- ScTaN2 (space group P63/mmc), (10-10) surface: r2SCAN+rVV10 surface energy 2.75 J/m²
- Ni2Te (space group Cmcm): r2SCAN+rVV10 modulus of rigidity (G) 30 GPa, E-modulus 74 GPa